Calculated properties

At the rMS-RPBEl level, the Sc-Mn-Ni compound ScMnNi₄ (space group F4̄3m, cubic) shows a total magnetic moment per atom of 0.9 μB per atom. According to mBEEF, the Pt-Ni-Zn compound Pt₃Ni₃Zn₂ (space group Pmmm, orthorhombic) has a total magnetic moment per atom of 0.3 μB per atom. According to PBEsol, the Mn-Pt-Ni compound MnPt₂Ni₃ (space group Pmmm, orthorhombic) (at 4 GPa) (remark: doubtful: two programs disagree under PBEsol) has a total magnetic moment per atom of 0.7 μB per atom. According to PBEsol, Mn2Co5Pt (space group P4mm) (+3% biaxial strain in the (110) plane) has a total magnetic moment per atom of 1.9 μB per atom. At the LDA level, rutile MoO2 (space group P42/mnm) (remark: doubtful: the run may have ended in a false, metastable or unconverged electronic or spin state) shows a total magnetic moment per atom of 0.0 μB per atom. According to OFR2, NbCo3NiAg (space group R3m) has a total magnetic moment per atom of 0.5 μB per atom. According to PBEsol, TiRuNi3Co3 (space group Amm2) (on the lattice of TiRuNi3Al3) has a total magnetic moment per atom of 0.8 μB per atom. At the PBEsol+SOC level, WMn2In (space group P4/mmm) shows a total magnetic moment per atom of 0.2 μB per atom. According to HSE06+D3(BJ), titanium vanadium lead sulfide (TiVPb₂S₈) (space group P3̄m1, trigonal) has a total magnetic moment per atom of 0.1 μB per atom. According to LDA, the Co-Al compound Co₂Al₃ (space group I4/mmm, tetragonal) (at 3 GPa) has a total magnetic moment per atom of 0.1 μB per atom. According to rev-vdW-DF2, CrW₂Te₄Se₂ (space group P3m1, trigonal) (spins ferromagnetic) has a total magnetic moment per atom of 0.2 μB per atom. According to r²SCAN+SOC, Rb2AgRuF6 (space group Fm-3m) has a total magnetic moment per atom of 0.1 μB per atom.